Computed values

Calculations on RuO4 adsorbed on hydroxylated monoclinic HfO2(-111), with 2.3 terminal OH and 2.3 bridging OH per nm² (coverage 0.76 per nm², intact) with r2SCAN+rVV10 yield an energy cost of deforming the surface to its adsorbed geometry of 1.01 eV, a deformation energy of the adsorbate of 1.99 eV, a ΔE_int of the deformed adsorbate and slab of -4.52 eV, a non-local dispersion part of the adsorption energy of -0.46 eV, a change in vibrational zero-point energy (ZPE) due to adsorption of 0.05 eV and a largest harmonic wavenumber of the adsorbed species of 948 1/cm.
Calculations on SiMe3(NMe2) adsorbed on hydroxylated bixbyite In2O3(111), with 3.4 bridging OH per nm² (molecular adsorption, coverage 0.56 nm⁻²) with r2SCAN+rVV10 yield an energy cost of deforming the surface to its adsorbed geometry of 0.26 eV, a deformation energy of the adsorbate of 0.25 eV, a ΔE_int of the deformed adsorbate and slab of -1.53 eV and a non-local dispersion part of the adsorption energy of -0.60 eV.
With r2SCAN+rVV10, we obtain for CoCp2 adsorbed on bare Ir(111) (molecular adsorption, coverage 0.98 nm⁻²) (remark: partly dissociated, with a bond stretched by over 18%) an energy cost of deforming the surface to its adsorbed geometry of 0.68 eV, a deformation energy of the adsorbate of 6.71 eV, a ΔE_int of the deformed adsorbate and slab of -9.68 eV and a non-local dispersion part of the adsorption energy of -1.22 eV.
With r2SCAN+rVV10, we obtain for trisilylamine adsorbed on bare β-Ga2O3(010) (coverage 0.73 per nm², intact) (remark: the surface is metastable, as it has a lower form; at best metastable, as a reacted form is lower in r2SCAN+rVV10) an energy cost of deforming the surface to its adsorbed geometry of 1.48 eV, a deformation energy of the adsorbate of 2.60 eV, a ΔE_int of the deformed adsorbate and slab of -6.27 eV and a non-local dispersion part of the adsorption energy of -0.54 eV.
With r2SCAN+rVV10, we obtain for HfBr₄ adsorbate on the clean (110) surface of tungsten (molecular adsorption, coverage 0.88 nm⁻²) (remark: at best metastable, as a reacted form is lower in r2SCAN+rVV10) an energy cost of deforming the surface to its adsorbed geometry of 0.51 eV, a deformation energy of the adsorbate of 2.99 eV, a ΔE_int of the deformed adsorbate and slab of -7.14 eV, a non-local dispersion part of the adsorption energy of -0.97 eV, a change in vibrational zero-point energy (ZPE) due to adsorption of 0.01 eV and a largest harmonic wavenumber of the adsorbed species of 232 1/cm.
With r2SCAN+rVV10, we obtain for GaMe adsorbed on hydroxylated α-Al2O3(0001), with 15.3 bridging OH per nm² (molecular adsorption, coverage 0.73 nm⁻²) an energy cost of deforming the surface to its adsorbed geometry of 0.16 eV, a deformation energy of the adsorbate of 0.01 eV, a ΔE_int of the deformed adsorbate and slab of -1.09 eV, a non-local dispersion part of the adsorption energy of -0.24 eV, a change in vibrational zero-point energy (ZPE) due to adsorption of 0.06 eV and a largest harmonic wavenumber of the adsorbed species of 3070 1/cm.
Calculations on RuO₄ on hydroxylated anatase TiO₂(001) with 4.7 terminal OH per nm² (molecular adsorption, coverage 0.78 nm⁻²) with r2SCAN+rVV10 (remark: the real surface's reconstruction is left out) yield an energy cost of deforming the surface to its adsorbed geometry of 0.02 eV, a deformation energy of the adsorbate of 0.01 eV, a ΔE_int of the deformed adsorbate and slab of -0.58 eV, a non-local dispersion part of the adsorption energy of -0.27 eV, a change in vibrational zero-point energy (ZPE) due to adsorption of 0.02 eV and a largest harmonic wavenumber of the adsorbed species of 988 1/cm.
Calculations on RuCp2 adsorbed on diamond(100)-(2×1), with one H on each dimer atom (molecular adsorption, coverage 0.99 nm⁻²) with r2SCAN+rVV10 yield an energy cost of deforming the surface to its adsorbed geometry of 0.00 eV, a deformation energy of the adsorbate of 0.00 eV, a ΔE_int of the deformed adsorbate and slab of -0.46 eV and a non-local dispersion part of the adsorption energy of -0.40 eV.
With r2SCAN+rVV10, we obtain for InMe3 adsorbed on bare hexagonal La2O3(0001) (molecular adsorption, coverage 0.83 nm⁻²) an energy cost of deforming the surface to its adsorbed geometry of 0.12 eV, a deformation energy of the adsorbate of 0.13 eV, a ΔE_int of the deformed adsorbate and slab of -1.98 eV and a non-local dispersion part of the adsorption energy of -0.45 eV.
With r2SCAN+rVV10, we obtain for CF3COOH adsorbed on bare β-Mo2N(001) (coverage 0.69 per nm², intact) (remark: the surface is metastable, as it has a lower form) an energy cost of deforming the surface to its adsorbed geometry of 0.30 eV, a deformation energy of the adsorbate of 3.35 eV, a ΔE_int of the deformed adsorbate and slab of -6.17 eV and a non-local dispersion part of the adsorption energy of -0.45 eV.
Calculations on O₃ on non-crystalline SiO₂ with 4.1 F per nm² (molecular adsorption, coverage 0.69 nm⁻²) with r2SCAN+rVV10 (remark: one small patch, and a learned potential made the glass; the surface is metastable, as it has a lower form) yield an energy cost of deforming the surface to its adsorbed geometry of 0.01 eV, a deformation energy of the adsorbate of 0.00 eV, a ΔE_int of the deformed adsorbate and slab of -0.39 eV, a non-local dispersion part of the adsorption energy of -0.22 eV, a change in vibrational zero-point energy (ZPE) due to adsorption of 0.03 eV and a largest harmonic wavenumber of the adsorbed species of 1235 1/cm.
Calculations on GaEt3 adsorbed on bare Mo(110) (molecular adsorption, coverage 0.89 nm⁻²) with r2SCAN+rVV10 (remark: at best metastable, as a reacted form is lower in r2SCAN+rVV10) yield an energy cost of deforming the surface to its adsorbed geometry of 0.21 eV, a deformation energy of the adsorbate of 0.67 eV, a ΔE_int of the deformed adsorbate and slab of -3.32 eV and a non-local dispersion part of the adsorption energy of -0.84 eV.
Calculations on CO on wurtzite-type ZnO(101̄0) bearing 3.0 singly coordinated OH, 3.0 bridging OH and 3.0 molecular H₂O per nm² (molecular adsorption, coverage 0.75 nm⁻²) with r2SCAN+rVV10 (remark: at best metastable, as a reacted form is lower in r2SCAN+rVV10) yield an energy cost of deforming the surface to its adsorbed geometry of 0.01 eV, a deformation energy of the adsorbate of 0.00 eV, a ΔE_int of the deformed adsorbate and slab of -0.24 eV, a non-local dispersion part of the adsorption energy of -0.12 eV, a change in vibrational zero-point energy (ZPE) due to adsorption of 0.02 eV and a largest harmonic wavenumber of the adsorbed species of 2191 1/cm.
With r2SCAN+rVV10, we obtain for SiCl4 adsorbed on Si(100)-(2×1), with one Cl on each dimer atom (coverage 0.85 per nm², intact) an energy cost of deforming the surface to its adsorbed geometry of 0.00 eV, a deformation energy of the adsorbate of 0.00 eV, a ΔE_int of the deformed adsorbate and slab of -0.28 eV, a non-local dispersion part of the adsorption energy of -0.21 eV, a change in vibrational zero-point energy (ZPE) due to adsorption of 0.01 eV and a largest harmonic wavenumber of the adsorbed species of 614 1/cm.
Calculations on CH4 adsorbed on bare cubic TaN(100), distorted (coverage 0.65 per nm², intact) with r2SCAN+rVV10 (remark: the thin slab distorts; the surface is metastable, as it has a lower form) yield an energy cost of deforming the surface to its adsorbed geometry of 0.01 eV, a deformation energy of the adsorbate of 0.01 eV, a ΔE_int of the deformed adsorbate and slab of -0.27 eV, a non-local dispersion part of the adsorption energy of -0.16 eV, a change in vibrational zero-point energy (ZPE) due to adsorption of 0.03 eV and a largest harmonic wavenumber of the adsorbed species of 3151 1/cm.
Calculations on AlMe2(OiPr) adsorbed on bare CoSi2(111), ending in a Si-Co-Si trilayer (coverage 0.91 per nm², intact) with r2SCAN+rVV10 (remark: at best metastable, as a reacted form is lower in r2SCAN+rVV10) yield an energy cost of deforming the surface to its adsorbed geometry of 0.08 eV, a deformation energy of the adsorbate of 1.55 eV, a ΔE_int of the deformed adsorbate and slab of -4.04 eV and a non-local dispersion part of the adsorption energy of -0.61 eV.
With r2SCAN+rVV10, we obtain for AlCl3 adsorbed on Co(0001), with a full layer of H in fcc hollows (coverage 1.19 per nm², intact) an energy cost of deforming the surface to its adsorbed geometry of 0.11 eV, a deformation energy of the adsorbate of 0.31 eV, a ΔE_int of the deformed adsorbate and slab of -1.12 eV, a non-local dispersion part of the adsorption energy of -0.40 eV, a change in vibrational zero-point energy (ZPE) due to adsorption of 0.01 eV and a largest harmonic wavenumber of the adsorbed species of 558 1/cm.
Calculations on ZnMe2 adsorbed on bare TiN(100) (molecular adsorption, coverage 0.86 nm⁻²) with r2SCAN+rVV10 yield an energy cost of deforming the surface to its adsorbed geometry of 0.13 eV, a deformation energy of the adsorbate of 0.50 eV, a ΔE_int of the deformed adsorbate and slab of -1.71 eV and a non-local dispersion part of the adsorption energy of -0.40 eV.
With r2SCAN+rVV10, we obtain for H2S adsorbed on bare Ni(100) (coverage 1.04 per nm², intact) (remark: at best metastable, as a reacted form is lower in r2SCAN+rVV10) an energy cost of deforming the surface to its adsorbed geometry of 0.15 eV, a deformation energy of the adsorbate of 0.02 eV, a ΔE_int of the deformed adsorbate and slab of -1.50 eV, a non-local dispersion part of the adsorption energy of -0.23 eV, a change in vibrational zero-point energy (ZPE) due to adsorption of 0.09 eV and a largest harmonic wavenumber of the adsorbed species of 2492 1/cm.
With r2SCAN+rVV10, we obtain for SiHCl₃ on the clean bixbyite Y₂O₃(111) surface (molecular adsorption, coverage 0.52 nm⁻²) (remark: at best metastable, as a reacted form is lower in r2SCAN+rVV10) an energy cost of deforming the surface to its adsorbed geometry of 0.87 eV, a deformation energy of the adsorbate of 2.64 eV, a ΔE_int of the deformed adsorbate and slab of -5.34 eV, a non-local dispersion part of the adsorption energy of -0.36 eV, a change in vibrational zero-point energy (ZPE) due to adsorption of 0.03 eV and a largest harmonic wavenumber of the adsorbed species of 1750 1/cm.
Calculations on MoO₂Cl₂ adsorbed on the chlorine-terminated Si₀.₅Ge₀.₅(100) surface with a (2×1) dimer reconstruction and a single Cl on each dimer atom (molecular adsorption, coverage 0.82 nm⁻²) with r2SCAN+rVV10 (remark: one random arrangement of the alloy; at best metastable, as a reacted form is lower in r2SCAN+rVV10) yield an energy cost of deforming the surface to its adsorbed geometry of 0.17 eV, a deformation energy of the adsorbate of 0.05 eV, a ΔE_int of the deformed adsorbate and slab of -0.61 eV, a non-local dispersion part of the adsorption energy of -0.36 eV, a change in vibrational zero-point energy (ZPE) due to adsorption of 0.02 eV and a largest harmonic wavenumber of the adsorbed species of 1027 1/cm.
Calculations on HNMe2 adsorbed on amorphous InGaZnO4 with 6.9 OH per nm² (molecular adsorption, coverage 0.86 nm⁻²) with r2SCAN+rVV10 (remark: one small patch, and a learned potential made the glass; the surface is metastable, as it has a lower form) yield an energy cost of deforming the surface to its adsorbed geometry of 0.49 eV, a deformation energy of the adsorbate of 0.04 eV, a ΔE_int of the deformed adsorbate and slab of -1.80 eV and a non-local dispersion part of the adsorption energy of -0.37 eV.
Calculations on SiMe4 adsorbed on bare Ti(0001) (coverage 0.84 per nm², intact) with r2SCAN+rVV10 (remark: the slab's magnetism is unchecked; the slab's magnetism is probably much exaggerated) yield an energy cost of deforming the surface to its adsorbed geometry of 0.06 eV, a deformation energy of the adsorbate of 0.03 eV, a ΔE_int of the deformed adsorbate and slab of -0.49 eV and a non-local dispersion part of the adsorption energy of -0.31 eV.
With r2SCAN+rVV10, we obtain for H₂S adsorbed on 4H-SiC(0001̄) with monolayer H termination of the top C atoms (molecular adsorption, coverage 1.02 nm⁻²) an energy cost of deforming the surface to its adsorbed geometry of 0.00 eV, a deformation energy of the adsorbate of 0.00 eV, a ΔE_int of the deformed adsorbate and slab of -0.15 eV, a non-local dispersion part of the adsorption energy of -0.11 eV, a change in vibrational zero-point energy (ZPE) due to adsorption of 0.03 eV and a largest harmonic wavenumber of the adsorbed species of 2697 1/cm.
With r2SCAN+rVV10, we obtain for HexSH adsorbed on amorphous Si2N2O with 1.7 NH2, 3.4 OH and 3.4 NH per nm² (molecular adsorption, coverage 0.85 nm⁻²) (remark: one small patch, and a learned potential made the glass; the surface is metastable, as it has a lower form) an energy cost of deforming the surface to its adsorbed geometry of 0.12 eV, a deformation energy of the adsorbate of 0.04 eV, a ΔE_int of the deformed adsorbate and slab of -0.92 eV and a non-local dispersion part of the adsorption energy of -0.45 eV.
Calculations on H₂O on OH/H-terminated Ge(100)-(2×1), one of each per dimer, with the OH groups all on one side of the dimer row (molecular adsorption, coverage 0.78 nm⁻²) with r2SCAN+rVV10 yield an energy cost of deforming the surface to its adsorbed geometry of 0.08 eV, a deformation energy of the adsorbate of 0.02 eV, a ΔE_int of the deformed adsorbate and slab of -0.81 eV, a non-local dispersion part of the adsorption energy of -0.11 eV, a change in vibrational zero-point energy (ZPE) due to adsorption of 0.09 eV and a largest harmonic wavenumber of the adsorbed species of 3850 1/cm.
Calculations on HI adsorbed on hydroxylated monoclinic ZrO2(-111), with 4.5 bridging OH per nm² (coverage 0.75 per nm², intact) with r2SCAN+rVV10 (remark: at best metastable, as a reacted form is lower in r2SCAN+rVV10) yield an energy cost of deforming the surface to its adsorbed geometry of 0.03 eV, a deformation energy of the adsorbate of 0.00 eV, a ΔE_int of the deformed adsorbate and slab of -0.52 eV, a non-local dispersion part of the adsorption energy of -0.22 eV, a change in vibrational zero-point energy (ZPE) due to adsorption of 0.04 eV and a largest harmonic wavenumber of the adsorbed species of 2271 1/cm.
With r2SCAN+rVV10, we obtain for NO adsorbed on bare Ta(110) (coverage 0.81 per nm², intact) (remark: at best metastable, as a reacted form is lower in r2SCAN+rVV10) an energy cost of deforming the surface to its adsorbed geometry of 0.19 eV, a deformation energy of the adsorbate of 2.22 eV, a ΔE_int of the deformed adsorbate and slab of -7.66 eV, a non-local dispersion part of the adsorption energy of -0.20 eV, a change in vibrational zero-point energy (ZPE) due to adsorption of 0.03 eV and a largest harmonic wavenumber of the adsorbed species of 852 1/cm.
Calculations on HNEtMe adsorbed on Ru(0001), with a full layer of H in fcc hollows (molecular adsorption, coverage 0.99 nm⁻²) with r2SCAN+rVV10 yield an energy cost of deforming the surface to its adsorbed geometry of 0.14 eV, a deformation energy of the adsorbate of 0.07 eV, a ΔE_int of the deformed adsorbate and slab of -0.86 eV and a non-local dispersion part of the adsorption energy of -0.40 eV.
With r2SCAN+rVV10, we obtain for BCl₃ on AlN(0001) terminated by a 3:1 mix of NH₂ and NH₃ on the top Al atoms (molecular adsorption, coverage 1.00 nm⁻²) (remark: the slab has an unscreened polarization field) an energy cost of deforming the surface to its adsorbed geometry of 1.15 eV, a deformation energy of the adsorbate of 2.07 eV, a ΔE_int of the deformed adsorbate and slab of -4.14 eV, a non-local dispersion part of the adsorption energy of -0.36 eV, a change in vibrational zero-point energy (ZPE) due to adsorption of 0.03 eV and a largest harmonic wavenumber of the adsorbed species of 854 1/cm.
With r2SCAN+rVV10, we obtain for AlCl₃ on GaN(0001) where there are three F to every four outermost Ga atoms (molecular adsorption, coverage 0.95 nm⁻²) (remark: partly dissociated, with a bond stretched by over 18%; the slab has an unscreened polarization field; at best metastable, as a reacted form is lower in r2SCAN+rVV10; a bond of the surface opens) an energy cost of deforming the surface to its adsorbed geometry of 2.38 eV, a deformation energy of the adsorbate of 2.52 eV, a ΔE_int of the deformed adsorbate and slab of -8.58 eV, a non-local dispersion part of the adsorption energy of -0.46 eV, a change in vibrational zero-point energy (ZPE) due to adsorption of 0.04 eV and a largest harmonic wavenumber of the adsorbed species of 718 1/cm.
Calculations on AlEt3 adsorbed on bare Cu2O(111) (molecular adsorption, coverage 0.81 nm⁻²) with r2SCAN+rVV10 (remark: distant slab atoms move, so it may depend on the cell's size; the surface is metastable, as it has a lower form; at best metastable, as a reacted form is lower in r2SCAN+rVV10) yield an energy cost of deforming the surface to its adsorbed geometry of 1.03 eV, a deformation energy of the adsorbate of 1.77 eV, a ΔE_int of the deformed adsorbate and slab of -5.76 eV and a non-local dispersion part of the adsorption energy of -0.66 eV.